SevenNet-l3i5 (machine-learned potential) predicts that ErLa2O4Cl (P4/mmm) (remark: not the ground state) has a formation energy of -3.28 eV/atom.